First-principles data

compound & case & method & electron affinity [eV] \\
\hline
germanium(II) selenide & ultrathin sheet, biaxially strained in plane by +3% & GGA-PBE & 3.6 \\